Computed values

added Zn atom in a-Si4O5N2, Fermi level at mid-gap by HSE06 on r2SCAN geometries (remark: not checked against measurements; a learned potential made the glass; no lower charge was tried) -> charge state with the lowest formation energy 0.00 e
chlorine–chromium neutral-atom pair in isolation, lowest electronic state found, spin-unrestricted by scalar-relativistic PBE0 (remark: unlike r2SCAN's) -> net number of unpaired electrons at 1.2 Å 3, net number of unpaired electrons at 1.3 Å 3